Simulation summary

According to r2SCAN, ReCrK2O6 [Fm-3m] has a magnetisation of 0.00 T.
According to r2SCAN+U, Ti2GdNaO6 [Pmn21] (remark: the magnetic order is undecided) has a magnetisation of 0.73 T and a lead of parallel spins over the best other order of 0.0 meV per magnetic atom.